First-principles data

## Nb3Au (space group Pm-3n), Ga substituting for Au, 1 in 8
r2SCAN meta-GGA results
energy of substitution: -0.8 eV

## Ir$_2$Y$_5$ (space group P$\bar{1}$), Pd dopant on an Ir site (Pd$_{\mathrm{Ir}}$), 1 out of 8
BEEF-vdW results
remark: doubtful: it includes the strain energy of another functional's geometry
energy of substitution: 0.5 eV

## GaNiPd (space group P4/nmm), Zn dopant on a Ga site (Zn$_{\mathrm{Ga}}$), 1 out of 8
PET-MAD-S 1.6 (machine-learned potential) results
energy of substitution: 0.8 eV

## CePt2 (space group Fd-3m), Ni substituting for Pt, 1 in 16
PET-OMat-S (machine-learned potential) results
energy of substitution: 0.9 eV

## Hg$_3$SSe$_2$ (space group Cc), Zn dopant on a Hg site (Zn$_{\mathrm{Hg}}$) (site 3 of 3), 1 out of 18
SG4 results
remark: doubtful: it includes the strain energy of another functional's geometry
energy of substitution: -0.9 eV

## Hf$_3$S$_2$SeTe$_3$ (space group Cm), Bi dopant on a Hf site (Bi$_{\mathrm{Hf}}$) (next to 2 S, 1 Se and 3 Te), 1 out of 9
OFR2 results
remark: doubtful: it includes the strain energy of another functional's geometry
energy of substitution: 3.3 eV

## L12 FePt$_3$, Pb dopant on a Pt site (Pb$_{\mathrm{Pt}}$), 1 out of 24
DFT (PBEsol) results
remark: not the ground state
energy of substitution: 1.3 eV

## BrClPb (space group Pnma), Sn dopant on a Pb site (Sn$_{\mathrm{Pb}}$), 1 out of 8
PET-OMat-S (machine-learned potential) results
energy of substitution: 0.5 eV